With HSE, we obtain for CsH (space group Cmcm) a calculated E<sub>g</sub> of 3.47 eV. In the lab, CsH (Fm-3m) shows a band gap of 4.4 eV (at zero pressure).
Calculations on Rb2LiLuF6 (space group Fm-3m) with r²SCAN yield a calculated density of 5.09 g/cc, an energy relative to competing phases of 15 meV atom⁻¹ and a cohesive energy of the solid of 4.83 eV per atom.
With r²SCAN, we obtain for PbPtTe (space group Pca21) a cell volume per atom of 24.7 Å3/atom.
With r²SCAN, we obtain for CeScSi-type TiGdGe a calculated density of 7.15 g/cc, an energy relative to competing phases of -71 meV atom⁻¹, a cohesive energy of the solid of 5.00 eV per atom and a N(E<sub>F</sub>) of 0.32 per eV per atom.
With r²SCAN, we obtain for YRe2 (space group Fd-3m) a K<sub>0</sub> of 213 GPa.
With r²SCAN, we obtain for Ti3BN (space group Cmcm) a cell volume per atom of 11.6 Å3/atom.
Calculations on Zr<sub>2</sub>CN (space group P4/mmm) (spin polarization neglected) with r²SCAN yield a modulus of rigidity (G) of 184 GPa and a modulus of elasticity of 443 GPa.
Calculations on LiGeP (space group R3m) with rev-vdW-DF2 yield a ΔH<sub>f</sub> of -0.31 eV per atom.
With r²SCAN, we obtain for PbBa<sub>2</sub>TeO<sub>6</sub> (space group C2/m) a total magnetic moment per atom of 0.00 μB per atom.
With GGA-PBE, we obtain for Pd<sub>8</sub>RhAs (space group C2/m) a cell volume per atom of 15.3 Å3/atom.
With r²SCAN, we obtain for CsFeF3 (space group P4/mmm) a calculated density of 5.27 g/cc, an energy relative to competing phases of 62 meV atom⁻¹ and a cohesive energy of the solid of 4.23 eV per atom.
Calculations on YTh2As3 (space group I4/mmm) with r²SCAN yield a calculated density of 8.14 g/cc, an energy relative to competing phases of 8 meV atom⁻¹, a cohesive energy of the solid of 5.77 eV per atom and a N(E<sub>F</sub>) of 0.44 per eV per atom.
With DD-RSH-CAM with spin-orbit coupling, we obtain for LuLiO<sub>2</sub> (space group I4<sub>1</sub>/amd) a calculated DD-RSH-CAM minimum direct gap minus fundamental gap of 0.00 eV.
Calculations on hexagonal InFeO<sub>3</sub> (space group P6<sub>3</sub>/mmc) with r2SCAN+U, by a search for non-collinear orders yield a net moment μ<sub>net</sub> with unconstrained spin directions of 0.00 μB per formula unit.
With GGA-PBE, we obtain for Bi<sub>2</sub>CaLi<sub>4</sub> (space group R-3m) a calculated density of 4.93 g/cc, an energy relative to competing phases of 13 meV atom⁻¹ and a cohesive energy of the solid of 2.57 eV per atom.
With r2SCAN+U, we obtain for ReMoBa<sub>2</sub>O<sub>6</sub> (space group Fm-3m) a ΔH<sub>f</sub> of -2.55 eV per atom.
Calculations on LuLiTe<sub>2</sub> (space group P-3m1) with HSE yield a calculated lowest direct bandgap of 1.81 eV.
Calculations on CaCO2(SO4) (space group C2) with HSE yield a ΔH<sub>f</sub> of -1.90 eV per atom.
With HSE06+D3, we obtain for Na2Se (space group P63/mmc) a total magnetic moment per atom of 0.00 μB per atom.
With r²SCAN, we obtain for Li4MgP2 (space group R-3m) a cell volume per atom of 14.9 Å3/atom.
Calculations on Tc<sub>2</sub>V<sub>3</sub>F<sub>14</sub> (space group P-1) with r2SCAN+U yield a cell volume per atom of 13.2 Å3/atom.
Calculations on NiCr<sub>2</sub>B<sub>2</sub> (space group Immm) with r²SCAN yield a calculated lowest direct bandgap of 0.55 eV.
Calculations on VCoB4 (space group P6/mmm) with r²SCAN yield a calculated density of 5.69 g/cc, an energy relative to competing phases of 120 meV atom⁻¹, a cohesive energy of the solid of 6.07 eV per atom and a N(E<sub>F</sub>) of 0.23 per eV per atom.
Calculations on PtIr<sub>3</sub>Tm<sub>2</sub>B<sub>4</sub> (space group C2) with GGA-PBE (remark: 4f moments left out) yield a total magnetic moment per atom of 0.00 μB per atom.